First-principles data

Task: estimate the r2SCAN meta-GGA result for Ni2Rh2Zn3 (space group C2/m).
Answer: ħω_p (intraband, unscreened) 4.24 eV, minimum unscreened plasma energy over polarizations 3.44 eV, lowest plasmon frequency 15.50 eV, localized surface plasmon resonance quality factor −ε1/ε2 at 633 nm 0.40, solar absorptance at zero transmittance 36 % and visible light transmittance of a 10 nm film 25 %

Q: What does r2SCAN meta-GGA give for CaSc₂Au₄Al (space group R-3m)?
A: The ħω_p (intraband, unscreened) is 3.44 eV, the minimum unscreened plasma energy over polarizations is 3.37 eV, the lowest plasmon frequency is 12.05 eV, the localized surface plasmon resonance quality factor −ε1/ε2 at 633 nm is 0.45, the solar absorptance at zero transmittance is 38 % and the visible light transmittance of a 10 nm film is 30 %.

Task: estimate the r2SCAN meta-GGA result for Zr₂Pd₂Al (space group P4/mbm).
Answer: ħω_p (intraband, unscreened) 3.73 eV, minimum unscreened plasma energy over polarizations 2.75 eV, lowest plasmon frequency 14.40 eV, solar absorptance at zero transmittance 41 %, visible light transmittance of a 10 nm film 20 % and width of the hyperbolic frequency range 0.00 eV

Task: estimate the r2SCAN meta-GGA result for LuNiZn₄ (space group P-6m2).
Answer: ħω_p (intraband, unscreened) 4.88 eV, minimum unscreened plasma energy over polarizations 4.51 eV, lowest plasmon frequency 13.57 eV, localized surface plasmon resonance quality factor −ε1/ε2 at 633 nm 0.13, solar absorptance at zero transmittance 36 % and visible light transmittance of a 10 nm film 28 %

Q: What does r2SCAN meta-GGA give for LaRh₄Bi (space group F-43m)?
A: The ħω_p (intraband, unscreened) is 3.54 eV, the lowest plasmon frequency is 10.69 eV, the localized surface plasmon resonance quality factor −ε1/ε2 at 633 nm is 0.44, the solar absorptance at zero transmittance is 33 %, the visible light transmittance of a 10 nm film is 21 % and the avg. Im ε_inter for λ from 800 to 2500 nm is 73.

Task: estimate the r²SCAN+rVV10 result for Au₃Sb₂Te₂ (space group P-1).
Answer: ħω_p (intraband, unscreened) 4.07 eV, minimum unscreened plasma energy over polarizations 2.41 eV, lowest plasmon frequency 11.01 eV, localized surface plasmon resonance quality factor −ε1/ε2 at 633 nm 0.06, solar absorptance at zero transmittance 43 % and visible light transmittance of a 10 nm film 26 %

Q: What does r2SCAN meta-GGA give for SrAu₂Zn (space group Pnma)?
A: The ħω_p (intraband, unscreened) is 4.40 eV, the minimum unscreened plasma energy over polarizations is 3.55 eV, the localized surface plasmon resonance quality factor −ε1/ε2 at 633 nm is 0.31, the solar absorptance at zero transmittance is 36 %, the visible light transmittance of a 10 nm film is 31 % and the width of the hyperbolic frequency range is 0.00 eV.

Q: What does r2SCAN meta-GGA give for Cu5Si2S7 (space group Cc)?
A: The ħω_p (intraband, unscreened) is 1.30 eV, the minimum unscreened plasma energy over polarizations is 1.06 eV, the solar absorptance at zero transmittance is 78 %, the visible light transmittance of a 10 nm film is 85 % and the avg. Im ε_inter for λ from 800 to 2500 nm is 3.0.